Calculated properties

Q: What does PBEsol give for Au2In2La (space group I4/mmm)?
A: The ΔHf is -0.6 eV atom⁻¹.